Q: What does TASK on r2SCAN geometries give for GaN:O (P63mc, [O] = 2.7×10²¹ cm⁻³, 6.25% of N sites) (periodic dopants in the neutral charge state, lattice vectors of the r2SCAN-relaxed undoped host, spin-orbit effects omitted) (remark: not checked against measurements)?
A: The Fermi level above the conduction band edge (undoped host with as many electrons in jellium) is 1.920 eV.

Q: What does PBEsol ΔSCF on r2SCAN+rVV10 geometries give for a C atom (in C3H9Si; bonded to 3 H and Si; one of 3 alike) of reacted SiMe3(OMe) (split into C3H9Si (on O) and CH3O (on Mo)) on Mo(110), with half a layer of O in threefold hollows (2×1) (coverage 0.89 per nm²) (remark: not checked against measurements; other products may be lower)?
A: The core-level C 1s binding-energy shift (relative to C bonded to 3 H and Si in gaseous SiMe3(OMe), after adding the adsorbate-free surface's work function) is -0.53 eV.

Task: estimate the LAK on r2SCAN geometries result for an O atom (bonded to 2 Ga and 1 Zn; 2.86 Å from the defect) at an O vacancy holding one H (charge +1; as H on metal; the missing O was bonded to 3 Ga; nearest metals Ga at 1.8 Å, Ga at 2.0 Å, Ga at 2.3 Å, Ga at 3.3 Å and Zn at 3.4 Å) in a-GaZnO (Ga:Zn = 2:1) (remark: such values missed their lab check; a learned potential made the glass).
Answer: quadrupole coupling C_Q of ¹⁷O 5.19 MHz

Q: What does B2GP-PLYP-D3(BJ)//ωB97X-D3(BJ) give for the gas-phase fragmentation of ZrCl<sub>3</sub>(NC<sub>4</sub>H<sub>8</sub>) into separated NC<sub>4</sub>H<sub>8</sub>⁺ (isomerized) and ZrCl<sub>3</sub>⁻ ions by inelastic electron scattering (ligand: pyrrolidino) (remark: not checked against measurements; a ground state's spin is unsure; spin-contaminated)?
A: The thermochemical threshold energy at 0 K is 7.88 eV.

Task: estimate the HSE06 on r2SCAN+rVV10 geometries result for a t-HfO<sub>2</sub> (112) slab in vacuum (P42/nmc, 8 cation layers) (lattice allowed to relax in the film plane, areas evaluated as cut, nothing adsorbed, axes of the 3.6 × 3.6 × 5.2 Å cell) (remark: not checked against measurements; the film left that phase as it relaxed, and what it became depends on the search).
Answer: excess energy per surface area (mean of both faces, relative to the crystal) 1.125 J/m², energy relative to the bulk monoclinic (P21/c) phase 474.0 meV per cation and magnitude of the difference between its faces' vacuum levels 0.02 eV

Q: What does r2SCAN+rVV10//rev-vdW-DF2 give for the reaction Ru(dmpd)* + O* → Ru(CH3C(CH2)CHC(CH2)CH2)* + OH* on Ru(10-15) (dmpd: 2,4-dimethylpentadienyl) (remark: this method puts whole depositions too far uphill)?
A: The reaction energy (each species adsorbed separately) is 0.16 eV.

Task: estimate the RPBE//rev-vdW-DF2 result for *AlH(CH<sub>3</sub>)<sub>2</sub>F → *Al(CH<sub>3</sub>)<sub>2</sub>F + *H on Al<sub>3</sub>Ti(110) (Al-terminated).
Answer: activation barrier from the adsorbed reactant 0.40 eV

Q: What does r2SCAN+rVV10 give for tetragonal (P42/nmc) Hf0.5Zr0.5O2 with La on 12.5% of the cation sites and Ta on 12.5% of the cation sites (stress-free, one quasi-random Hf12Zr12La4Ta4O64 cell) (remark: the tetragonal cell is distorted, and is tetragonal only on average; the atoms moved further after the cell was relaxed, which leaves some stress)?
A: The density is 8.281 g/cm³ and the effective polar phonon frequency is 245 cm-1.

Q: What does transition-state theory on HSE06-D3(BJ)//r2SCAN+rVV10 give for tetrakis(ethylmethylamido)hafnium adsorbed on a-WO<sub>3</sub> surface (4.1 OH nm⁻²) representing the native oxide of tungsten (lateral cell area: 1.46 nm²) (remark: not checked against measurements; one patch of a glass that a learned potential made)?
A: The Arrhenius activation energy of molecular desorption (250 °C) is 1.66 eV, the log10 of the rate constant of molecular desorption in s⁻¹ (150 °C) is 2.2, the log10 of the rate constant of molecular desorption in s⁻¹ (250 °C) is 6.0, the log10 of the rate constant of molecular desorption in s⁻¹ (350 °C) is 8.5 and the log10 of the rate constant of molecular desorption in s⁻¹ (450 °C) is 10.4.

Task: estimate the r²SCAN result for polar orthorhombic (Pca21) ZrO2 with Y on 6.25% of the cation sites and Ta on 6.25% of the cation sites (stress-free, one quasi-random Zr28Y2Ta2O64 cell, lowest unconstrained path found for polarization reversal in 32 formula units) (remark: not checked against measurements).
Answer: switching barrier 30.3 meV per formula unit

Task: estimate the CCSD(T)//ωB97X-D3(BJ) result for the gas-phase dissociative electron attachment e⁻ + AlMe(SiH3) → AlMe + SiH3⁻ (remark: not checked against measurements).
Answer: thermochemical threshold energy at 0 K 0.02 eV

Task: estimate the optB88-vdW//r2SCAN+rVV10 result for the reaction [C2H5O]* + Ru(PhEt)(Et-chd) → [C2H5O]Ru(PhEt)* + Et-chd (Ru(PhEt)(Et-chd) = (1-ethyl-1,4-cyclohexadiene)(ethylbenzene)ruthenium) at a full inhibitor layer of ethanol (bound by EtOH → C2H5O* + ½ H2; 6.7 per nm²), less one molecule per cell, on pristine TiN(100) (lateral cell area: 1.78 nm²) (remark: not checked against measurements; from a constrained structure, not a true saddle).
Answer: transition-state energy (relative to the separated reactants) 3.14 eV

Task: estimate the r2SCAN with HSE06 band edges result for As<sub>i</sub> in zinc-blende boron nitride (growth conditions chosen to minimise the dopant's formation energy, As chemical potential 0 eV referenced to the element) (remark: a lower state may be missing; not converged with the cell's size; the guest may have taken a host atom's site; not checked against measurements).
Answer: formation energy with Fermi level at valence band top (charge +1) 14.75 eV, formation energy with Fermi level at valence band top (charge 0) 17.75 eV, formation energy with Fermi level at valence band top (charge -1) 21.06 eV and formation energy with Fermi level in mid gap 17.65 eV

Q: What does LDA give for polar orthorhombic (Pca21) ZrO<sub>2</sub> with Sc on 6.25% of the cation sites and compensating vacancies on 1.56% of the O sites ((111) thin film, in-plane biaxial strain +2%, one Zr<sub>30</sub>Sc<sub>2</sub>O<sub>63</sub> quasirandom supercell, homogeneous ferroelectric switching along the polar/spacer layer-exchange path) (remark: not checked against measurements)?
A: The switching barrier is 17.2 meV per formula unit, the energy of the reversed state relative to the start, with the dopants left in place is 7.5 meV per formula unit and the spontaneous polarization (half the charge switched along c) is 45.6 μC/cm².

Q: What does transition-state theory on r2SCAN+rVV10 give for the reaction Hf(OiPr)4 → Hf(OiPr)3* + OiPr* (Hf(OiPr)4 = tetraisopropoxohafnium) at a full inhibitor layer of acetic acid (bound by AcOH → C2H3O2* + ½ H2; 7.4 per nm²) on clean tungsten (110) surface (1.48 nm² periodic slab, gas held at 10 Pa) (remark: not checked against measurements; from a constrained structure, not a true saddle; the final products' energy is unknown; with estimated vibrations)?
A: The log10 of the net rate per site in s⁻¹, ignoring competing reactions (150 °C) is -101.5, the log10 of the net rate per site in s⁻¹, ignoring competing reactions (250 °C) is -83.2 and the log10 of the net rate per site in s⁻¹, ignoring competing reactions (350 °C) is -70.8.

Task: estimate the HSE06-D3(BJ)//r2SCAN+rVV10 result for the etch reaction CoCl2(s) + 2 CH3CN(g) → CoCl2(CH3CN)2(g) of bulk solid phase of CoCl<sub>2</sub> (R-3m) (remark: only r2SCAN+rVV10 has a lab check's verdict).
Answer: overall reaction energy per atom removed 0.60 eV